Fe6NbGe6 (#191), neutral iron vacancy defect, Fe-rich
functional: r²SCAN
formation enthalpy: 0.46 eV

Rb2GeS3 (#12), small electron polaron
functional: r2SCAN+rVV10
E_trap: 0.36 eV
energy level below the conduction band minimum: 1.36 eV
structural distortion energy ΔE_dist: 1.00 eV
migration barrier: 0.30 eV

C16H17CuNO4S (#2)
functional: r2SCAN+rVV10
formation energy: -0.24 eV atom⁻¹

Cr3Si-type RhNb3, Nb–Rh antisite pair, charge: 0
functional: r²SCAN
formation energy of a close antisite pair: 1.03 eV

AlK3P2 (#2), substitutional sulfur on the phosphorus site, Wyckoff position 2i (0.41, 0.41, 0.96)
functional: r2SCAN+rVV10 with HSE06 band edges
remark: further charges may be stable
number of unpaired electrons per defect of charge +1: 0.00
number of unpaired electrons per defect of charge 0: 1

Ca8SrAs6 (#148), strontium vacancy defect
functional: r2SCAN+rVV10 with HSE06 band edges
charge-state transition level (−1/0) referenced to the VBM: 0.04 eV
charge-state transition level (−1/0) under the CBM: 2.01 eV
charge-state transition level (−2/−1) referenced to the VBM: 0.16 eV
charge-state transition level (−2/−1) under the CBM: 1.89 eV

Hf3Ba4O10 (#139), barium interstitial
functional: HSE06
remark: further charges may be stable
charge-state transition level (+1/+2) referenced to the VBM: 4.60 eV
charge-state transition level (+1/+2) under the CBM: 0.59 eV
charge-state transition level (0/+1) referenced to the VBM: 4.73 eV
charge-state transition level (0/+1) under the CBM: 0.46 eV

LiNbO3-type MgTiO3 (R3c), Al on Mg's site
functional: r2SCAN with HSE06 band edges
remark: further charges may be stable
charge-state transition level (0/+1) referenced to the VBM: 4.24 eV
charge-state transition level (0/+1) under the CBM: 0.87 eV